Computed values

deprotonation of [SnCl(OH)3(H2O)2] to [SnCl(OH)4(H2O)]⁻ and H⁺ in aqueous solution
functional: ωB97M-V/SMD//B3LYP-D4 with 12 explicit outer waters plus a DLPNO-CCSD(T) correction found without them
remark: the same calculation in ωB97M-V/SMD missed its lab check; the method's mean absolute error on like measurements is 1.9 log units
negative base-10 logarithm of the acid dissociation constant at 25 °C: 6.0

loss of H⁺ from [VOCl2(H2O)3]⁺ to give [VOCl2(OH)(H2O)2] in water
functional: ωB97M-V/SMD//B3LYP-D4 with 12 explicit outer waters plus a DLPNO-CCSD(T) correction found without them
remark: the same calculation in ωB97M-V/SMD missed its lab check; the method's mean absolute error on like measurements is 1.9 log units; a species may have a lower form
negative base-10 logarithm of the acid dissociation constant at 25 °C: -3.4